Formula & Space group & Case & Theory & Result \\
\hline
BaAgAuBi2 & P21/m & 197Au Mössbauer spectrum & r2SCAN+rVV10 & Au Mössbauer ΔE$_Q$ 0.82 mm/s; V$_{zz}$ at the Au nucleus 7.66 ×10²¹ V/m²; Au-site field-gradient asymmetry parameter 0.14 \\
CsCeAuSe$_3$ & Cmcm, orthorhombic & 197Au Mössbauer spectroscopy & r2SCAN+rVV10 & Au Mössbauer ΔE$_Q$ -0.99 mm/s; V$_{zz}$ at the Au nucleus -9.33 ×10²¹ V/m²; Au-site field-gradient asymmetry parameter 0.02 \\
Zr$_3$IrAu$_2$Zn$_3$ & P$\bar{6}$2m, hexagonal & 197Au Mössbauer spectroscopy & DFT (r2SCAN) & Au Mössbauer ΔE$_Q$ 3.35 mm/s; V$_{zz}$ at the Au nucleus 31.6 ×10²¹ V/m²; Au-site field-gradient asymmetry parameter 0.00 \\
La$_4$AuGe$_3$ & Pmm2, orthorhombic & 197Au Mössbauer spectroscopy & DFT (r2SCAN) & Au Mössbauer ΔE$_Q$ 3.43 mm/s; V$_{zz}$ at the Au nucleus 30.8 ×10²¹ V/m²; Au-site field-gradient asymmetry parameter 0.54 \\
TiPd$_3$Au & P$\bar{1}$, triclinic & 197Au Mössbauer spectroscopy & DFT (r2SCAN) & Au Mössbauer ΔE$_Q$ 0.96 mm/s; V$_{zz}$ at the Au nucleus 8.34 ×10²¹ V/m²; Au-site field-gradient asymmetry parameter 0.71 \\
SrAu$_6$Al & R$\bar{3}$m, rhombohedral & 197Au Mössbauer spectroscopy & DFT (r2SCAN) & Au Mössbauer ΔE$_Q$ -1.42 mm/s; V$_{zz}$ at the Au nucleus -12.9 ×10²¹ V/m²; Au-site field-gradient asymmetry parameter 0.44 \\
V$_4$CuAuC$_2$ & P$\bar{6}$m2, hexagonal & 197Au Mössbauer spectroscopy & DFT (r2SCAN) & Au Mössbauer ΔE$_Q$ -1.98 mm/s; V$_{zz}$ at the Au nucleus -18.7 ×10²¹ V/m²; Au-site field-gradient asymmetry parameter 0.00 \\
Y$_3$Mg$_3$Ir$_2$Pd & P$\bar{6}$2m, hexagonal & 193Ir Mössbauer spectroscopy & DFT (r2SCAN) & Ir Mössbauer ΔE$_Q$ 2.61 mm/s; V$_{zz}$ at the Ir nucleus 16.9 ×10²¹ V/m²; Ir-site field-gradient asymmetry parameter 0.00 \\